First-principles data

Calculations on trigonal lithium hexafluorobismuthate (space group P312, No. 149) with DFT-r2SCAN yield a bulk modulus of 29 GPa.

With DFT-HSE06, we obtain for NbLiCu4 (space group F-43m) (on the lattice of NbPdCu4) a theoretical band gap of 0.00 eV.

Calculations on monoclinic Y2H2SOSe2 (space group Pm, No. 6) with MACE-MPA-0 (machine-learned potential) yield a volume of 19.3 Å³ per atom.

With DFT-r2SCAN, we obtain for CaZrN2 (space group R-3m) (at 8 GPa) a lowest optical phonon at the zone centre (negative if imaginary) of 159.4 cm⁻¹.

Calculations on orthorhombic Sr2Bi2O7 (space group Imma, No. 74) (ε_[001] = -0.8%, uniaxial) with DFT-HSE06 yield a theoretical smallest direct gap of 1.958 eV, an energy relative to the unstrained cell of 0.513 meV/atom and a uniaxial stress, positive in tension of -1.362 GPa.

Calculations on LaAgPt2Al2 (space group Cccm) with DFT-r2SCAN (remark: doubtful) yield a density of states within about 0.4 eV of the Fermi level of 0.507 states/eV per atom.

With DFT (LDA), we obtain for tetragonal ordered ZnS0.4Se0.6 (space group I-4m2, No. 119) a volume of 20.5 Å³ per atom.

With CHGNet 0.3.0 (machine-learned potential), we obtain for monoclinic Pd2Cl5F3 (space group Cm, No. 8) (-1.2% isotropic strain within the (001) plane) a lowest optical phonon at the zone centre (negative if imaginary) of 28.16 cm⁻¹.

With DFT-HSE06, we obtain for orthorhombic BaSrCdP2 (space group Cmc21, No. 36) an energy of formation of -1.04 eV per atom.

Calculations on triclinic CuCdHgAs2O8 (space group P1, No. 1) with SevenNet-l3i5 (machine-learned potential) yield a shear modulus (Hill average) of 17.75 GPa, a Young's modulus (Hill average) of 47.59 GPa, a highest zone-centre vibration of the computed cell of 802.1 cm⁻¹, a Poisson's ratio (Hill average) of 0.341, a longitudinal speed of sound in a polycrystal of 3.611 km/s and a transverse speed of sound in a polycrystal of 1.775 km/s.

With MACE-MPA-0 (machine-learned potential), we obtain for MoCu6Zn (space group P4/mmm) an elastic constant C44 of 82.35 GPa, a Poisson's ratio (Hill average) of 0.360, a longitudinal speed of sound in a polycrystal of 4.739 km/s, a transverse speed of sound in a polycrystal of 2.218 km/s and an elastic Debye temperature of 317.3 K.

With DFT-HSE06, we obtain for La2ScInO (space group P4/mmm) a theoretical band gap of 0.00 eV.

Calculations on beta-cristobalite silica (space group I-42d, No. 122) (ε_[100] = +2%, uniaxial) with DFT-r2SCAN yield an energy relative to the unstrained cell of 0.666 meV/atom and a uniaxial stress, positive in tension of 1.266 GPa.

Calculations on orthorhombic Ga2Al3P4As (space group Imm2, No. 44) with DFT (LDA) yield a theoretical smallest direct gap of 1.404 eV.

With HSEsol, we obtain for trigonal Hf2Pt2Se7Te (space group P3m1, No. 156) a theoretical smallest direct gap of 1.207 eV.

With WC, we obtain for rhombohedral NaPt2Se3 (space group R-3m, No. 166) a theoretical band gap of 0.65 eV.